DFT results

When HoZnAsO (P4/nmm) is calculated with r²SCAN, the average Bader volume of Ho is 14.5 Å3, the average Bader volume of Zn is 13.5 Å3, the average Bader volume of As is 27.4 Å3 and the average Bader volume of O is 12.4 Å3.
When Zr4AlC2Bi (P-6m2) is calculated with r²SCAN, the average Bader volume of Zr is 14.5 Å3, the average Bader volume of Al is 26.6 Å3, the average Bader volume of C is 15.1 Å3 and the average Bader volume of Bi is 29.7 Å3.
We ran r²SCAN on NbV6Mo2 (C2/m) and found that its average Bader volume of Nb is 16.3 Å3, its average Bader volume of V is 12.6 Å3 and its average Bader volume of Mo is 18.6 Å3.
We ran r2SCAN+U on SrVF4 (C2/c) and found that its average Bader volume of Sr is 16.4 Å3, its average Bader volume of V is 11.0 Å3 and its average Bader volume of F is 14.9 Å3.
When ScZr2Ru4Al (R-3m) is calculated with r²SCAN, the average Bader volume of Sc is 9.7 Å3, the average Bader volume of Zr is 12.6 Å3, the average Bader volume of Ru is 21.4 Å3 and the average Bader volume of Al is 7.7 Å3.
When Bi6MgNb3O18 (P1) is calculated with r²SCAN, the average Bader volume of Bi is 18.3 Å3, the average Bader volume of Mg is 4.8 Å3, the average Bader volume of Nb is 9.4 Å3 and the average Bader volume of O is 13.6 Å3.
We ran r²SCAN on LaYGe (I4/mmm) and found that its average Bader volume of La is 27.8 Å3, its average Bader volume of Y is 21.4 Å3 and its average Bader volume of Ge is 37.0 Å3.
We ran r²SCAN on MgScNb2N4 (P2/m) and found that its average Bader volume of Mg is 4.6 Å3, its average Bader volume of Sc is 8.5 Å3, its average Bader volume of Nb is 10.8 Å3 and its average Bader volume of N is 12.7 Å3.
We ran r2SCAN+rVV10 on GeNb2Se4 (P21/c) and found that its average Bader volume of Ge is 16.0 Å3, its average Bader volume of Nb is 13.5 Å3 and its average Bader volume of Se is 28.0 Å3.
We ran r2SCAN+rVV10 on C4H10Cl4O2W (Cc) and found that its average Bader volume of W is 12.7 Å3, its average Bader volume of H is 6.2 Å3, its average Bader volume of C is 8.4 Å3, its average Bader volume of O is 10.7 Å3 and its average Bader volume of Cl is 31.8 Å3.
We ran r²SCAN on Hf2Fe (Fd-3m) and found that its average Bader volume of Hf is 17.5 Å3 and its average Bader volume of Fe is 19.7 Å3.
We ran r²SCAN on LaNiPO (P4/nmm) and found that its average Bader volume of La is 19.2 Å3, its average Bader volume of Ni is 12.6 Å3, its average Bader volume of P is 21.3 Å3 and its average Bader volume of O is 13.2 Å3.
We ran r²SCAN on SrPtGe2 (R-3m) and found that its average Bader volume of Sr is 19.3 Å3, its average Bader volume of Pt is 25.2 Å3 and its average Bader volume of Ge is 21.4 Å3.
When CaAgGa (C2/m) is calculated with r²SCAN, the average Bader volume of Ca is 14.6 Å3, the average Bader volume of Ag is 27.0 Å3 and the average Bader volume of Ga is 24.4 Å3.
We ran r2SCAN+rVV10 on Na2CeHfSe4 (P2/m) and found that its average Bader volume of Na is 9.4 Å3, its average Bader volume of Ce is 20.8 Å3, its average Bader volume of Hf is 14.7 Å3 and its average Bader volume of Se is 35.4 Å3.
We ran r²SCAN on Li2Sr3Tl (P-3m1) and found that its average Bader volume of Li is 5.4 Å3, its average Bader volume of Sr is 27.7 Å3 and its average Bader volume of Tl is 83.0 Å3.
We ran r²SCAN on Eu2NH (R-3m) and found that its average Bader volume of Eu is 20.4 Å3, its average Bader volume of N is 16.4 Å3 and its average Bader volume of H is 11.8 Å3.
We ran r²SCAN on HgSnGeO5 (C2/c) and found that its average Bader volume of Hg is 19.0 Å3, its average Bader volume of Sn is 9.7 Å3, its average Bader volume of Ge is 8.0 Å3 and its average Bader volume of O is 14.1 Å3.
We ran r²SCAN on TiRhPdZn (F-43m) and found that its average Bader volume of Ti is 9.3 Å3, its average Bader volume of Rh is 18.5 Å3, its average Bader volume of Pd is 17.6 Å3 and its average Bader volume of Zn is 11.6 Å3.
When BaRhPt (Imma) is calculated with r²SCAN, the average Bader volume of Ba is 21.5 Å3, the average Bader volume of Rh is 19.1 Å3 and the average Bader volume of Pt is 21.3 Å3.
We ran r²SCAN on Y3Pt12Zn (P4/mmm) and found that its average Bader volume of Y is 12.1 Å3, its average Bader volume of Pt is 18.3 Å3 and its average Bader volume of Zn is 10.0 Å3.
When Rb4Pd3Br10 (I4/mmm) is calculated with r2SCAN+rVV10, the average Bader volume of Rb is 28.1 Å3, the average Bader volume of Pd is 16.2 Å3 and the average Bader volume of Br is 33.9 Å3.
When Cs2RbMgF5 (Immm) is calculated with r²SCAN, the average Bader volume of Cs is 32.9 Å3, the average Bader volume of Rb is 26.8 Å3, the average Bader volume of Mg is 4.6 Å3 and the average Bader volume of F is 15.7 Å3.
We ran r²SCAN on Sr4AuO6 (R-3c) and found that its average Bader volume of Sr is 16.6 Å3, its average Bader volume of Au is 13.3 Å3 and its average Bader volume of O is 14.7 Å3.